Simulation summary

layer of N adatoms on the (100) surface of Rh, surface cell area 1.16 nm²
functional: optB88-vdW//rev-vdW-DF2
remark: the surface itself rearranges
mean energy of formation per adsorbate from N2(g) at 8.6 per nm²: -0.20 eV
mean energy of formation per adsorbate from N2(g) at 10.3 per nm²: 0.03 eV
mean energy of formation per adsorbate from N2(g) at 12.0 per nm²: 0.21 eV
mean energy of formation per adsorbate from N2(g) at 13.8 per nm²: 0.34 eV